Simulation summary

PBEsol on r²SCAN geometries predicts that iron hopping between interstitial positions in trigonal tantalum hemicarbide (Ta2C) [No. 164] has a m_Fe, lowest-energy state of 0.76 Bohr magnetons.
r2SCAN predicts that an iron interstitial defect in hexagonal titanium (Ti) [No. 194] has a local magnetic moment on Fe of 0 Bohr magnetons, an Ω_rel of 12.3 Å^3 and a shortest Fe-Ti interatomic distance of 2.05 Å.
PBEsol on r²SCAN geometries gives Fe migration by the interstitial mechanism in Ti2AlC [P63/mmc] a m_Fe, lowest-energy state of 1.10 Bohr magnetons.